Simulation summary

r2SCAN+D3(BJ)+SOC gives Cd2HgZnTe2SeS [Pmm2] a reciprocal of the direction-averaged inverse hole effective mass of 0.133 mₑ and an alloy formation enthalpy from the Pmm2 parent compounds Cd2HgZnSe3S and Cd2HgZnTe3S of 15.57 meV atom⁻¹.

r²SCAN predicts that BiLaNa2S4 [P2/m, no. 10] has a reciprocal of the direction-averaged inverse hole effective mass of 0.585 mₑ.

LDA (VWN) gives Bi2S2Te [C2/m, no. 12] a reciprocal of the direction-averaged inverse hole effective mass of 0.967 mₑ.

r²SCAN predicts that BaCaSr2Te4 [Cmmm, no. 65] has a reciprocal of the direction-averaged inverse hole effective mass of 0.386 mₑ, a max. Γ phonon freq. (computed cell) of 175.0 cm⁻¹ and an alloy formation enthalpy from the Cmmm parent compounds Ba3CaTe4 and Sr3CaTe4 of -4.027 meV atom⁻¹.

PBEsol+D3(BJ) predicts that ILiO6Sr2 [R-3, no. 148] (remark: doubtful) has a reciprocal of the direction-averaged inverse hole effective mass of 1.817 mₑ.

r²SCAN gives Al2O5Sr2 [C2/m, no. 12] (remark: doubtful) a reciprocal of the direction-averaged inverse hole effective mass of 2.171 mₑ.

r²SCAN predicts that lanthanum hafnate (La2Hf2O7) [C2/m, no. 12] (remark: doubtful) has a reciprocal of the direction-averaged inverse hole effective mass of 1.769 mₑ.

r²SCAN gives Sc4Al3N7 [R3m] a reciprocal of the direction-averaged inverse hole effective mass of 0.462 mₑ.

r2SCAN+D4 gives AgO2Rb5Te [P4/mmm, no. 123] (remark: doubtful) a reciprocal of the direction-averaged inverse hole effective mass of 2.100 mₑ.

GAM gives ClF2K [P6_3/mmc, no. 194] (remark: doubtful) a reciprocal of the direction-averaged inverse hole effective mass of 3.535 mₑ.

r²SCAN predicts that Mg2PbS3 [P-3m1] has a reciprocal of the direction-averaged inverse hole effective mass of 0.426 mₑ.

MVS predicts that Al2AsInP2 [I-4m2, no. 119] has a reciprocal of the direction-averaged inverse hole effective mass of 0.336 mₑ.

r2SCAN+D3(BJ) predicts that HfO3Zn [R-3, no. 148] (remark: doubtful) has a reciprocal of the direction-averaged inverse hole effective mass of 1.574 mₑ.

r²SCAN gives AlIn2PTe3 [Cm, no. 8] (remark: doubtful) a reciprocal of the direction-averaged inverse hole effective mass of 0.331 mₑ.

PBEsol predicts that Ca2MoO5 [C2, no. 5] (remark: doubtful) has a reciprocal of the direction-averaged inverse hole effective mass of 2.366 mₑ.

v2-sregTM gives InLi5O4 [C2/m, no. 12] a reciprocal of the direction-averaged inverse hole effective mass of 1.059 mₑ.

PBEsol gives Hg2SiTe4 [I-42m, no. 121] a reciprocal of the direction-averaged inverse hole effective mass of 0.151 mₑ, an arithmetic mean of the Voigt and Reuss shear moduli of 12.64 GPa, a Young's modulus (Voigt–Reuss–Hill average) of 32.59 GPa, a C11 of 40.98 GPa and a C12 of 14.07 GPa.

rVV10 gives Sc4SSe3Te2 [R3m] a reciprocal of the direction-averaged inverse hole effective mass of 0.413 mₑ, an arithmetic mean of the Voigt and Reuss shear moduli of 19.11 GPa, a Young's modulus (Voigt–Reuss–Hill average) of 48.68 GPa, a C11 of 90.66 GPa and a C12 of 25.70 GPa.

MS-PBEl gives Bi2ClInSe3Te [Cm, no. 8] a reciprocal of the direction-averaged inverse hole effective mass of 0.407 mₑ.

LDA gives Mg4S3Se2Sn [Imm2, no. 44] a reciprocal of the direction-averaged inverse hole effective mass of 0.244 mₑ.

N12-SX gives Cd2Hg2Se3Te [P3m1, no. 156] (remark: doubtful: the gap is so narrow that the bands may be inverted) a reciprocal of the direction-averaged inverse hole effective mass of 0.095 mₑ.

r²SCAN predicts that Ga2In3P2Sb3 [C2, no. 5] has a reciprocal of the direction-averaged inverse hole effective mass of 0.085 mₑ.

BLYP predicts that CaSc2ZrO6 [R-3] (remark: doubtful) has a reciprocal of the direction-averaged inverse hole effective mass of 1.242 mₑ.

r²SCAN gives LiOsSiTa [F-43m, no. 216] a reciprocal of the direction-averaged inverse hole effective mass of 0.492 mₑ.